Calculated properties

1. CaSc2Zr3N6 (calcium scandium zirconium nitride) in P-1, triclinic: HSE06 density of states N(E) averaged over approximately E_F ± 0.4 eV 0.173 states/eV per atom
2. intermetallic Mn3Fe5 in R-3m, rhombohedral, copper substituting for iron (site 3 of 3), 20% Cu substitution: v2-sregTM (remark: doubtful) density of states N(E) averaged over approximately E_F ± 0.4 eV 1.130 states/eV per atom, spin polarization near the Fermi level -4.12 %, total spin magnetic moment of the cell 6.934 Bohr magnetons, largest single-site spin moment (m_max) 2.126 Bohr magnetons
3. Fe3O4 (iron oxide) in I41/amd, tetragonal, rhenium substituting for iron (6-fold site), 1/12 substitution: BLYP (remark: doubtful) density of states N(E) averaged over approximately E_F ± 0.4 eV 0.749 states/eV per atom, spin polarization near the Fermi level -64.68 %, total spin magnetic moment of the cell 46.99 Bohr magnetons, largest single-site spin moment (m_max) 3.889 Bohr magnetons
4. La6In2N (lanthanum indium nitride) in Fm-3m, cubic: HSE06 density of states N(E) averaged over approximately E_F ± 0.4 eV 0.699 states/eV per atom
5. Y2GaTe (yttrium gallium telluride) in R-3m, rhombohedral, lutetium substituting for yttrium, 1/14 substitution: r2SCAN density of states N(E) averaged over approximately E_F ± 0.4 eV 0.431 states/eV per atom
6. Ca2Pt4ZnSi3 in P-4m2, Ga substituting for Pt (site 2 of 3), 1 in 16: HSE06 density of states N(E) averaged over approximately E_F ± 0.4 eV 0.367 states/eV per atom
7. intermetallic ScCu2Al3 in P6/mmm, hexagonal, neutral scandium antisite on the copper site, supercell size: 36 atoms: PBEsol density of states N(E) averaged over approximately E_F ± 0.4 eV 0.412 states/eV per atom
8. NbNiGe (niobium nickel germanide) in I4/mmm, tetragonal: HSE06 density of states N(E) averaged over approximately E_F ± 0.4 eV 0.478 states/eV per atom
9. intermetallic RuRh2Al3 in P4/mmm, tetragonal: PBEsol density of states N(E) averaged over approximately E_F ± 0.4 eV 0.312 states/eV per atom
10. intermetallic Pd6AuCu2Sn3 in Pmmm, orthorhombic, neutral copper antisite on the tin site (next to 2 Au, 2 Cu and 8 Pd), supercell size: 24 atoms: r2SCAN density of states N(E) averaged over approximately E_F ± 0.4 eV 0.329 states/eV per atom
11. intermetallic Ni6Sn7Bi in Pm, monoclinic: HSE12 density of states N(E) averaged over approximately E_F ± 0.4 eV 0.275 states/eV per atom
12. Hf3S4Te2 in P3m1, trigonal, neutral vacant hafnium site (site 3 of 3), supercell size: 36 atoms: MS-B86bl (remark: doubtful: the cell, or its vacuum, may be too small for this result) density of states N(E) averaged over approximately E_F ± 0.4 eV 0.217 states/eV per atom